{"compound": "the gas-phase dissociative ionization e⁻ + SiCl2Br2 → SiCl2Br + Br⁺ + 2 e⁻", "method": "PBE0-D3(BJ)//ωB97X-D3(BJ)", "remark": "not checked against measurements", "minimum energy thermochemically required for the reaction at 0 K [eV]": 15.53}
{"compound": "capture of a free electron by vapor-phase Ru(O2CH)3 with dissociation to Ru(O2CH)2⁻ + O2CH", "method": "r2SCAN-D4//ωB97X-D3(BJ)", "remark": "not checked against measurements; a ground state's spin is unsure", "minimum energy thermochemically required for the reaction at 0 K [eV]": 2.03}
{"compound": "gas-phase dissociative ionization e⁻ + SnMe3(OiPr) → SnMe2(OiPr)⁺ + CH3 + 2 e⁻", "method": "ωB97M-V//ωB97X-D3(BJ)", "remark": "not checked against measurements", "minimum energy thermochemically required for the reaction at 0 K [eV]": 9.35}
{"compound": "ion-pair production in the gas phase (e + C2F3 → CF2C⁺ + F⁻ + e)", "system": "parent molecule: trifluorovinyl radical", "method": "CCSD(T)//ωB97X-D3(BJ)", "remark": "not checked against measurements", "minimum energy thermochemically required for the reaction at 0 K [eV]": 11.86}
{"compound": "MoCl2 + H⁺ + 2e⁻ channel in the electron ionization of gas-phase MoHCl2", "method": "ωB97M-V//ωB97X-D3(BJ)", "remark": "not checked against measurements", "minimum energy thermochemically required for the reaction at 0 K [eV]": 15.92}
{"compound": "reaction BHI2(g) + e⁻ → BHI(g) + I⁻(g)", "method": "CCSD(T)//ωB97X-D3(BJ)", "remark": "not checked against measurements", "minimum energy thermochemically required for the reaction at 0 K [eV]": 0.52}
{"compound": "ion-pair production in the gas phase (e + Hf(O)H → HfH⁺ + O⁻ + e)", "method": "B2GP-PLYP-D3(BJ)//ωB97X-D3(BJ)", "remark": "not checked against measurements", "minimum energy thermochemically required for the reaction at 0 K [eV]": 13.32}
{"compound": "SnCl + F⁺ + 2e⁻ channel in the electron ionization of gas-phase SnFCl", "method": "ωB97M-V//ωB97X-D3(BJ)", "remark": "not checked against measurements", "minimum energy thermochemically required for the reaction at 0 K [eV]": 22.50}
{"compound": "gas-phase dissociative ionization e⁻ + SnH(OMe)2 → Sn(OMe)2 + H⁺ + 2 e⁻", "method": "ωB97M-V//ωB97X-D3(BJ)", "remark": "not checked against measurements", "minimum energy thermochemically required for the reaction at 0 K [eV]": 14.36}
{"compound": "the gas-phase dissociative electron attachment e⁻ + COCl2 → ClCO + Cl⁻", "method": "B2GP-PLYP-D3(BJ)//ωB97X-D3(BJ)", "remark": "not checked against measurements", "minimum energy thermochemically required for the reaction at 0 K [eV]": -0.34}
{"compound": "the gas-phase dissociative electron attachment e⁻ + iPrNH2 → iPr⁻ + NH2", "system": "parent molecule: isopropylamine", "method": "PBE0-D3(BJ)//ωB97X-D3(BJ)", "remark": "not checked against measurements", "minimum energy thermochemically required for the reaction at 0 K [eV]": 3.86}
{"compound": "gas-phase dissociative ionization e⁻ + GaMe(nPr) → Ga(nPr)⁺ + CH3 + 2 e⁻", "method": "PBE0-D3(BJ)//ωB97X-D3(BJ)", "remark": "not checked against measurements", "minimum energy thermochemically required for the reaction at 0 K [eV]": 8.65}
{"compound": "gas-phase dissociative electron attachment e⁻ + MnCp(NH2) → Mn(NH2)⁻ + Cp", "method": "B2GP-PLYP-D3(BJ)//ωB97X-D3(BJ)", "remark": "not checked against measurements", "minimum energy thermochemically required for the reaction at 0 K [eV]": 2.59}
{"compound": "the gas-phase dissociative ionization e⁻ + Mo(OMe)3 → Mo(OMe)2 + OCH3⁺ (rearranged) + 2 e⁻", "method": "B2GP-PLYP-D3(BJ)//ωB97X-D3(BJ)", "remark": "not checked against measurements; a ground state's spin is unsure", "minimum energy thermochemically required for the reaction at 0 K [eV]": 11.13}
{"compound": "gas-phase ion-pair formation e⁻ + Ga(EtCp)Me2 → Ga(EtCp)Me⁺ + CH3⁻ + e⁻", "method": "r2SCAN-D4//ωB97X-D3(BJ)", "remark": "not checked against measurements", "minimum energy thermochemically required for the reaction at 0 K [eV]": 8.34}
{"compound": "gas-phase ion-pair formation e⁻ + ZnMe(SiMe3) → ZnMe⁻ + SiMe3⁺ + e⁻", "method": "B2GP-PLYP-D3(BJ)//ωB97X-D3(BJ)", "remark": "not checked against measurements", "minimum energy thermochemically required for the reaction at 0 K [eV]": 8.26}
{"compound": "gas-phase dissociative ionization e⁻ + MoCp2Br2 → MoCp2Br⁺ + Br + 2 e⁻", "method": "B2GP-PLYP-D3(BJ)//ωB97X-D3(BJ)", "remark": "not checked against measurements; a ground state's spin is unsure", "minimum energy thermochemically required for the reaction at 0 K [eV]": 8.70}
{"compound": "dissociative ionization of gas-phase HfOI by electron impact to give HfI⁺ + O + 2e⁻", "method": "B2GP-PLYP-D3(BJ)//ωB97X-D3(BJ)", "remark": "not checked against measurements", "minimum energy thermochemically required for the reaction at 0 K [eV]": 14.58}
{"compound": "the gas-phase dissociative ionization e⁻ + BMeI → BI⁺ + CH3 + 2 e⁻", "method": "ωB97M-V//ωB97X-D3(BJ)", "remark": "not checked against measurements", "minimum energy thermochemically required for the reaction at 0 K [eV]": 12.25}
{"compound": "the gas-phase dissociative electron attachment e⁻ + ZnMe2(NMe3) → ZnMe(NMe3) + CH3⁻", "method": "PBE0-D3(BJ)//ωB97X-D3(BJ)", "remark": "not checked against measurements", "minimum energy thermochemically required for the reaction at 0 K [eV]": 3.13}
{"compound": "dissociative electron attachment to gas-phase TaOCl3 yielding TaCl3⁻ + O", "method": "ωB97M-V//ωB97X-D3(BJ)", "remark": "not checked against measurements; a ground state's spin is unsure", "minimum energy thermochemically required for the reaction at 0 K [eV]": 6.64}
{"compound": "ion-pair production in the gas phase (e + CI2 → CI⁺ + I⁻ + e)", "method": "r2SCAN-D4//ωB97X-D3(BJ)", "remark": "not checked against measurements", "minimum energy thermochemically required for the reaction at 0 K [eV]": 7.86}
{"compound": "gas-phase dissociative electron attachment e⁻ + C2F5CH=CH2 → CH2CHCF2CF2⁻ (as loosely held pieces) + F", "system": "parent molecule: 3,3,4,4,4-pentafluoro-1-butene", "method": "ωB97M-V//ωB97X-D3(BJ)", "remark": "not checked against measurements", "minimum energy thermochemically required for the reaction at 0 K [eV]": 3.58}
{"compound": "gas-phase dissociative ionization e⁻ + FeCp(SiH3)(CO) → Fe(SiH3)(CO)⁺ + Cp + 2 e⁻", "method": "PBE0-D3(BJ)//ωB97X-D3(BJ)", "remark": "not checked against measurements; a ground state's spin is unsure", "minimum energy thermochemically required for the reaction at 0 K [eV]": 10.76}
{"compound": "gas-phase dissociative ionization e⁻ + ZrCl3(acac) → ZrCl3 + acac⁺ (rearranged) + 2 e⁻", "system": "acac: acetylacetonato", "method": "B2GP-PLYP-D3(BJ)//ωB97X-D3(BJ)", "remark": "not checked against measurements", "minimum energy thermochemically required for the reaction at 0 K [eV]": 13.69}
{"compound": "Si(NH2)2 + H⁺ + 2e⁻ channel in the electron ionization of gas-phase SiH(NH2)2", "method": "ωB97M-V//ωB97X-D3(BJ)", "remark": "not checked against measurements", "minimum energy thermochemically required for the reaction at 0 K [eV]": 15.02}
{"compound": "gas-phase ion-pair formation e⁻ + AlH2Et → AlH2⁻ + C2H5⁺ + e⁻", "method": "CCSD(T)//ωB97X-D3(BJ)", "remark": "not checked against measurements", "minimum energy thermochemically required for the reaction at 0 K [eV]": 10.23}
{"compound": "the gas-phase ion-pair formation e⁻ + ZnEt2 → ZnEt⁻ + C2H5⁺ + e⁻", "method": "r2SCAN-D4//ωB97X-D3(BJ)", "remark": "not checked against measurements", "minimum energy thermochemically required for the reaction at 0 K [eV]": 10.16}
{"compound": "the gas-phase dissociative ionization e⁻ + Ta(NtBu)(NMe2) → Ta(NMe2)⁺ + NtBu + 2 e⁻", "method": "B2GP-PLYP-D3(BJ)//ωB97X-D3(BJ)", "remark": "not checked against measurements; a ground state's spin is unsure", "minimum energy thermochemically required for the reaction at 0 K [eV]": 12.79}
{"compound": "the gas-phase dissociative electron attachment e⁻ + AsH(OMe) → AsH⁻ + OCH3", "method": "ωB97M-V//ωB97X-D3(BJ)", "remark": "not checked against measurements", "minimum energy thermochemically required for the reaction at 0 K [eV]": 1.71}
{"compound": "gas-phase dissociative ionization e⁻ + Hf(NH2)(NMe2) → Hf(NH2)⁺ + NMe2 + 2 e⁻", "method": "B2GP-PLYP-D3(BJ)//ωB97X-D3(BJ)", "remark": "not checked against measurements", "minimum energy thermochemically required for the reaction at 0 K [eV]": 10.34}
{"compound": "the gas-phase dissociative ionization e⁻ + AlMe2Cl → AlMe2 + Cl⁺ + 2 e⁻", "method": "B2GP-PLYP-D3(BJ)//ωB97X-D3(BJ)", "remark": "not checked against measurements", "minimum energy thermochemically required for the reaction at 0 K [eV]": 18.11}